Crystal & Symmetry & System & experiment & Theory & Result \\
\hline
AsIn6N4P & #156 & +1% isotropic strain within the (0001) plane & - & PET-OMAD-S (machine-learned potential) & volume per atom 19.0 Å³/atom \\
Ge3H3O6Sc & #160 & - & - & DFT (r2SCAN) & volume per atom 14.1 Å³/atom \\
CuLa2N3 & #71 & - & - & DFT (PBEsol) & lattice parameter along the a axis 3.606 Å; b-axis length 3.894 Å; c-axis length 12.48 Å; crystallographic density Dx 7.266 g/cm3; average nearest-neighbor distance 2.118 Å \\
CrHfMo2N4 & #156 & - & - & hybrid DFT (HSE06) & net magnetization 0.32 Bohr magnetons per atom \\
NiAs-type IrSn & P63/mmc & at 6 GPa & - & r2SCAN+rVV10 & DOS near EF (about ±0.2 eV) 0.349 states/eV per atom; Fermi velocity averaged over the Fermi surface 8.688 10⁵ m/s \\
cubic Nb3Sn & - & +2.4% axial strain along [001] at fixed cross-section & unstrained Nb3Sn (A15, Pm-3n): band gap 0 eV (a metal, no gap) & HISS & computed band gap Eg 0.00 eV \\
FeMn6Pt2 & #12 & at the lattice parameters of FePt2Ni6 & - & hybrid DFT (HSE06) & net magnetization 2.90 Bohr magnetons per atom \\
Al3As4In2P & #44 & +1% isotropic strain within the (001) plane & - & MACE-MPA-0+D3(BJ) (machine-learned potential) & volume per atom 24.5 Å³/atom \\